| compound | space group | method | shear modulus of elasticity [GPa] | E [GPa] |
|---|---|---|---|---|
| Gd2CoSi2 | C2/m, no. 12 | r2SCAN meta-GGA | 61 | 149 |